Benchmark for Ba3GaSb3 (Pnma)

Density
- calculated, r2SCAN+rVV10: 5.25 g/cm³
- measured: 5.28 g/cm³ (orthorhombic, calculated from X-ray cell)